{"compound": "Cu6Sn", "space_group": "R-3m, #166", "system": "lattice parameters set to Cu6Ge values", "method": "r2SCAN", "density of electronic states g(E) within roughly 0.2 eV on either side of the Fermi level [states/eV per atom]": 0.266}
{"compound": "PbBiAsSe5", "space_group": "P-1", "method": "PBEsol", "wavenumber of the lowest-lying optical phonon at the Brillouin zone centre (negative if imaginary) [cm^-1]": 24.91}